crystal  method  remark  result
amorphous Hf84Lu16 oxide  r2SCAN+rVV10  a learned potential made the glass  density 9.372 g/cm³; Young's modulus 146 GPa; mean coordination of the cations 6.36; mean bond length 2.127 Å; formation energy -3.74 eV/atom
a-(MgO)0.594(Al2O3)0.267(Y2O3)0.053(SiO2)0.086  a learned potential  -  density 3.116 g/cm³; number density 83.72 atoms/nm³; mean coordination of the cations 4.671
a-(SiO2)0.711(B2O3)0.111(GeO2)0.178  r2SCAN+rVV10  a learned potential made the glass  density 2.383 g/cm³; Young's modulus 52.7 GPa; mean coordination of the cations 3.80; mean bond length 1.601 Å; formation energy -2.67 eV/atom
amorphous 37Ta2O5–35Al2O3–28La2O3 (mol%)  a learned potential  -  density 6.122 g/cm³; number density 72.87 atoms/nm³; mean coordination of the cations 5.825
a-(ZrO2)0.571(Bi2O3)0.143(WO3)0.286  r2SCAN+rVV10  a learned potential made the glass  density 6.399 g/cm³; Young's modulus 72.0 GPa; mean coordination of the cations 5.76; mean bond length 2.101 Å; formation energy -2.74 eV/atom
Ni50Ta38B12 metallic glass (at.%)  r²SCAN  a learned potential made the glass  density 12.83 g/cm³; mean coordination 11.9; mean bond length 2.620 Å; formation energy -0.171 eV/atom
amorphous La50Sr32Zr18 oxide  r2SCAN+rVV10  a learned potential made the glass  density 5.519 g/cm³; Young's modulus 72.2 GPa; mean coordination of the cations 6.13; mean bond length 2.415 Å; formation energy -3.48 eV/atom
a-Al0.47Si0.35Y0.18O1.218N0.305  a learned potential  -  density 3.303 g/cm³; number density 80.59 atoms/nm³; mean coordination of the cations 4.59
amorphous La36Hf35Nb29 oxide  r2SCAN+rVV10  a learned potential made the glass  density 6.738 g/cm³; Young's modulus 98.9 GPa; mean coordination of the cations 6.54; mean bond length 2.235 Å; formation energy -3.50 eV/atom
amorphous Si72La28 oxynitride with 15% N  r2SCAN+rVV10  a learned potential made the glass  density 3.765 g/cm³; Young's modulus 81.6 GPa; mean coordination of the cations 4.81; mean bond length 2.009 Å; formation energy -2.90 eV/atom
amorphous Si79Ba21 oxynitride with 64% N  r2SCAN+rVV10  a learned potential made the glass  density 3.530 g/cm³; Young's modulus 107 GPa; mean coordination of the cations 4.74; mean bond length 2.119 Å; formation energy -1.80 eV/atom
amorphous Si48As22Se30  r2SCAN+rVV10  a learned potential made the glass  density 3.524 g/cm³; Young's modulus 44.1 GPa; mean coordination 3.17; mean bond length 2.357 Å; formation energy -0.107 eV/atom